{"formula": "Ir₂WTi₃", "sg": "P4/mmm, No. 123", "xc": "r2SCAN", "titanium 3d occupation number per atom": 2.8, "E_F-referenced center of mass of the occupied Ti 3d partial DOS [eV]": -2.61, "tungsten 5d occupation number per atom": 5.2, "E_F-referenced center of mass of the occupied W 5d partial DOS [eV]": -2.04, "iridium 5d occupation number per atom": 8.0, "E_F-referenced center of mass of the occupied Ir 5d partial DOS [eV]": -3.86}
{"formula": "Ga₂Ni₉Mo", "sg": "P4/mmm, No. 123", "xc": "r2SCAN", "molybdenum 4d occupation number per atom": 5.3, "E_F-referenced center of mass of the occupied Mo 4d partial DOS [eV]": -3.93, "nickel 3d occupation number per atom": 8.8, "E_F-referenced center of mass of the occupied Ni 3d partial DOS [eV]": -2.15, "gallium 4s occupation number per atom": 1.3, "E_F-referenced center of mass of the occupied Ga 4s partial DOS [eV]": -7.63}
{"formula": "C₁₉H₁₅N₃OS", "sg": "P2₁, No. 4", "xc": "r²SCAN+rVV10", "nitrogen 2p occupation number per atom": 3.6, "N 2p-band center vs. VBM (occupied states) [eV]": -3.98, "sulfur 3p occupation number per atom": 3.9, "S 3p-band center vs. VBM (occupied states) [eV]": -2.88}
{"formula": "IrY₃I₃", "sg": "P2₁/m, No. 11", "xc": "r²SCAN+rVV10", "yttrium 4d occupation number per atom": 2.0, "E_F-referenced center of mass of the occupied Y 4d partial DOS [eV]": -2.97, "iridium 5d occupation number per atom": 7.9, "E_F-referenced center of mass of the occupied Ir 5d partial DOS [eV]": -2.94, "iodine 5p occupation number per atom": 5.3, "E_F-referenced center of mass of the occupied I 5p partial DOS [eV]": -4.86}
{"formula": "PuY₂K₃Se₆", "sg": "C2/m, No. 12", "xc": "r²SCAN+rVV10", "potassium 3p occupation number per atom": 6.0, "K 3p-band center vs. VBM (occupied states) [eV]": -13.95, "yttrium 4d occupation number per atom": 1.7, "plutonium 6d occupation number per atom": 2.0, "plutonium 5f occupation number per atom": 5.3, "Pu 5f-band center vs. VBM (occupied states) [eV]": -0.57}
{"formula": "Zn₂AuTi", "sg": "F4̄3m, No. 216", "xc": "r2SCAN", "titanium 3d occupation number per atom": 3.3, "E_F-referenced center of mass of the occupied Ti 3d partial DOS [eV]": -2.23, "gold 5d occupation number per atom": 9.6, "E_F-referenced center of mass of the occupied Au 5d partial DOS [eV]": -5.83, "zinc 3d occupation number per atom": 10, "E_F-referenced center of mass of the occupied Zn 3d partial DOS [eV]": -8.01}
{"formula": "Ba2SmInSe5", "sg": "Cmc21", "xc": "r²SCAN+rVV10", "selenium 4p occupation number per atom": 4.9, "Se 4p-band center vs. VBM (occupied states) [eV]": -1.55}
{"formula": "Zn₄Ni₃", "sg": "R3̄m, No. 166", "xc": "r2SCAN", "nickel 3d occupation number per atom": 9.1, "E_F-referenced center of mass of the occupied Ni 3d partial DOS [eV]": -1.70, "zinc 3d occupation number per atom": 10, "E_F-referenced center of mass of the occupied Zn 3d partial DOS [eV]": -7.26}